DFT results

Q: What does HSE06 hybrid DFT give for Na3Co2PdO6 (space group C2)?
A: The maximum magnitude of the atomic-sphere moment μ(Co) is 2.62 μ_B.

Task: estimate the HSE06 hybrid DFT result for NaV2Cl8 (space group C2/m).
Answer: maximum magnitude of the atomic-sphere moment μ(V) 1.65 μ_B

Q: What does HSE06 hybrid DFT give for La3NiWO6S3 (space group P63/m)?
A: The maximum magnitude of the atomic-sphere moment μ(Ni) is 1.31 μ_B.

Q: What does HSE06 hybrid DFT give for BiCu2O3 (space group P21/c)?
A: The maximum magnitude of the atomic-sphere moment μ(Cu) is 0.71 μ_B and the maximum magnitude of the atomic-sphere moment μ(O) is 0.13 μ_B.

Q: What does HSE06 hybrid DFT give for FrV2Cl8 (space group C2/m)?
A: The maximum magnitude of the atomic-sphere moment μ(V) is 1.68 μ_B.

Q: What does HSE06 hybrid DFT give for Ac3NiGa2O9 (space group P-3m1)?
A: The maximum magnitude of the atomic-sphere moment μ(Ni) is 1.10 μ_B.

Task: estimate the HSE06 hybrid DFT result for Ba2CaNbO6 (space group Fm-3m).
Answer: maximum magnitude of the atomic-sphere moment μ(O) 0.18 μ_B

Q: What does HSE06 hybrid DFT give for Ti4SnSe8 (space group R-3m)?
A: The maximum magnitude of the atomic-sphere moment μ(Ti) is 0.86 μ_B.

Task: estimate the HSE06 hybrid DFT result for SrCuOsO5 (space group C2/c).
Answer: maximum magnitude of the atomic-sphere moment μ(Os) 0.84 μ_B, maximum magnitude of the atomic-sphere moment μ(Cu) 0.67 μ_B and maximum magnitude of the atomic-sphere moment μ(O) 0.11 μ_B

Task: estimate the HSE06 hybrid DFT result for CsK2(O2)3 (space group P6/mmm).
Answer: maximum magnitude of the atomic-sphere moment μ(O) 0.35 μ_B

Q: What does HSE06 hybrid DFT give for MgGaF6 (space group Fm-3m)?
A: The maximum magnitude of the atomic-sphere moment μ(F) is 0.17 μ_B.

Task: estimate the HSE06 hybrid DFT result for Ce4ThO9 (space group I-4).
Answer: maximum magnitude of the atomic-sphere moment μ(Ce) 0.65 μ_B

Q: What does HSE06 hybrid DFT give for Cs6PaO6 (space group R-3)?
A: The maximum magnitude of the atomic-sphere moment μ(O) is 0.36 μ_B.

Q: What does HSE06 hybrid DFT give for Ra3Re2O9 (space group R-3m)?
A: The maximum magnitude of the atomic-sphere moment μ(Re) is 0.48 μ_B and the maximum magnitude of the atomic-sphere moment μ(O) is 0.11 μ_B.

Q: What does HSE06 hybrid DFT give for Sr2NiNbO6 (space group C2/m)?
A: The maximum magnitude of the atomic-sphere moment μ(Ni) is 0.95 μ_B.

Q: What does HSE06 hybrid DFT give for CuAl2S4 (space group I-42m)?
A: The maximum magnitude of the atomic-sphere moment μ(Cu) is 0.50 μ_B.

Task: estimate the HSE06 hybrid DFT result for K2NiI2Br2 (space group Fmmm).
Answer: maximum magnitude of the atomic-sphere moment μ(Ni) 1.63 μ_B

Q: What does HSE06 hybrid DFT give for KMnH2Cl8 (space group P-1)?
A: The maximum magnitude of the atomic-sphere moment μ(Mn) is 3.12 μ_B and the maximum magnitude of the atomic-sphere moment μ(Cl) is 0.41 μ_B.

Task: estimate the HSE06 hybrid DFT result for NiZr6Br15 (space group Im-3m).
Answer: maximum magnitude of the atomic-sphere moment μ(Ni) 0.40 μ_B and maximum magnitude of the atomic-sphere moment μ(Zr) 0.12 μ_B

Task: estimate the HSE06 hybrid DFT result for MnSc7Cl12 (space group R-3).
Answer: maximum magnitude of the atomic-sphere moment μ(Mn) 0.80 μ_B and maximum magnitude of the atomic-sphere moment μ(Sc) 0.25 μ_B

Task: estimate the HSE06 hybrid DFT result for Ca2CoRuO6 (space group P-1).
Answer: maximum magnitude of the atomic-sphere moment μ(Co) 3.03 μ_B, maximum magnitude of the atomic-sphere moment μ(Ru) 1.57 μ_B and maximum magnitude of the atomic-sphere moment μ(O) 0.18 μ_B

Q: What does HSE06 hybrid DFT give for BiRhSbO6 (space group P-31c)?
A: The maximum magnitude of the atomic-sphere moment μ(Rh) is 0.61 μ_B.

Task: estimate the HSE06 hybrid DFT result for RbCoF3 (space group Cmcm).
Answer: maximum magnitude of the atomic-sphere moment μ(Co) 2.65 μ_B
Measurements on RbCoF3 (phase not stated) find an ordered moment of 3 μB (for Co, 4.2 K).

Q: What does HSE06 hybrid DFT give for LiTl2MnCl6 (space group P-3m1)?
A: The maximum magnitude of the atomic-sphere moment μ(Mn) is 3.92 μ_B.